{"formula": "initially bare Si(100), with buckled dimers (p(2×2)), after adding 13.5 F per nm²", "case": "one impact of a neutral 50 eV Ar atom, incident along the normal, aimed at a point 0.1 Å from the middle of the widest gap between the top atoms, on a line that passes 1.44 Å from F 0.5 Å below the top and 0.89 Å from Si 3.5 Å below the top, slab at 0 K, depths below the host's highest atom, negative above it", "xc": "r²SCAN molecular dynamics", "remark": "one trajectory, not a mean", "distance from the projectile to its nearest atom (at 0.8 fs) [Å]": 3.25, "distance from the projectile to its nearest atom (at 5 fs) [Å]": 2.89, "distance from the projectile to its nearest atom (at 9.2 fs) [Å]": 2.65, "distance from the projectile to its nearest atom (at 13.4 fs) [Å]": 2.14, "distance from the projectile to its nearest atom (at 17.7 fs) [Å]": 1.78, "distance from the projectile to its nearest atom (at 22.2 fs) [Å]": 1.75}